DFT results

r2SCAN run on ZrCo4Al5 in P4/mmm finished: ΔE_f = -0.53 eV per atom
WC run on Sr2Cu2ZnO2Se2 in I4/mmm (remark: doubtful: it includes the strain energy of another functional's geometry) finished: ΔE_f = -1.46 eV per atom
LDA run on Si2PN3 in P21 (remark: doubtful: it includes the strain energy of another functional's geometry) finished: ΔE_f = -0.68 eV per atom
PBEsol run on Ti6CoAu in I4/mmm finished: ΔE_f = -0.19 eV per atom
r2SCAN run on ScCd3AlO6 in R3m (remark: doubtful: it includes the strain energy of another functional's geometry) finished: ΔE_f = -2.20 eV per atom
PBEsol run on ScAsS4 in I-4 finished: ΔE_f = -0.63 eV per atom
optPBE-vdW run on Sr4Ga3Si in Pmm2 finished: ΔE_f = -0.47 eV per atom
LDA run on CrMn2Br6 in C2/m (remark: doubtful: it includes the strain energy of another functional's geometry) finished: ΔE_f = -0.90 eV per atom
PBEsol+D3(BJ) run on KNaSrCaBr6 in R3 (remark: doubtful: it includes the strain energy of another functional's geometry) finished: ΔE_f = -2.28 eV per atom
r2SCAN run on ScAsO3 in R3m finished: ΔE_f = -2.54 eV per atom
r2SCAN run on Ca3MnN3 in Cmcm (remark: not the ground state; doubtful: it includes the strain energy of another functional's geometry) finished: ΔE_f = -1.06 eV per atom
PBEsol run on In2Ga3AlAs6 in C2, C2-ordered, unlike-pair fraction 36% finished: ΔE_f = -0.28 eV per atom
HSE06+D3(BJ) run on HfSnS2Te2 in P-3m1 (remark: doubtful: it includes the strain energy of another functional's geometry) finished: ΔE_f = -0.75 eV per atom
PBEsol run on Ru6Co6CuNi3 in Fmm2 finished: ΔE_f = 0.15 eV per atom
r2SCAN run on RbCaSbCl6 in P312 finished: ΔE_f = -1.86 eV per atom
SevenNet-l3i5 (machine-learned potential) run on Sr3IrC3P2N in Pm finished: ΔE_f = -0.39 eV per atom
r²SCAN+SOC run on In5NAs2Sb2 in R3m (remark: doubtful: it includes the strain energy of another functional's geometry) finished: ΔE_f = -0.06 eV per atom
PBEsol run on Ga3Al3As2Sb4 in P3m1 finished: ΔE_f = -0.14 eV per atom
PET-OMat-S (machine-learned potential) run on Mn2Fe4PdNi5 in Pmm2 finished: ΔE_f = -0.03 eV per atom
r2SCAN run on CuAg5Sn2 in Pm finished: ΔE_f = 0.05 eV per atom
r2SCAN run on Mg3ZnSn2Si2O12 in P1 finished: ΔE_f = -2.48 eV per atom
r2SCAN run on NiCu5 in R32 finished: ΔE_f = 0.03 eV per atom
r2SCAN run on Sn4Zn3PbSe2Te6 in Pm (remark: doubtful: it includes the strain energy of another functional's geometry) finished: ΔE_f = -0.32 eV per atom
r2SCAN run on YAgO3 in R-3c finished: ΔE_f = -1.85 eV per atom